Simulation summary

[r2SCAN] Cu1 S4 V2 (Fd-3m): total magnetic moment per atom = 0.4 μ_B/atom